Simulation summary

1. BiGaH6 (Fm-3m): PBEsol density of electronic states g(E) within roughly 0.2 eV on either side of the Fermi level 0.110 states/eV per atom
2. HgSbSeS2, 2D sheet: GLLB-SC theoretical minimum vertical band gap 2.136 eV
3. ScBN2 (P-3m1): rVV10 mean atomic volume 10.2 Å^3/atom
4. L12 Cu3Au: EAM (force field) wavenumber of the lowest-lying optical phonon at the Brillouin zone centre (negative if imaginary) 117.4 cm-1
5. ordered Sn0.5Ge0.25Si0.25 (Pm): PBE unit-cell parameter a 7.512 Å, unit cell dimension b 4.338 Å, cell length c 10.64 Å, mass density 4.857 g/cc, average distance from each atom to its closest neighbor 2.550 Å, β (conventional cell) 90.23 deg
6. CdBeSSe (Pmm2): PBEsol (remark: without LO-TO splitting) ω_max(Γ) 513 cm-1
7. Sc2AlGaO6 (R3): MACE-MPA-0 (machine-learned potential) bulk modulus 183 GPa
8. CaCu5-type LaCo5, -1.5% uniaxial deformation along [1-100], cell otherwise fixed: PBEsol theoretical VBM–CBM gap 0.00 eV
9. La2Zr2O7 pyrochlore, -2% [110] uniaxial strain: PET-MAD-S 1.6 (machine-learned potential) energy relative to the unstrained structure 4.181 meV per atom, σ_uniaxial (tensile > 0) -4.730 GPa
10. SnGe2 (Pnnm): PBE mean atomic volume 24.3 Å^3/atom
11. Mn2InGaO5 (P63/mmc): PBE+U largest atomic spin magnetic moment 4.590 Bohr magnetons
12. In4C2Ge (R3m): rev-vdW-DF2 mean atomic volume 20.8 Å^3/atom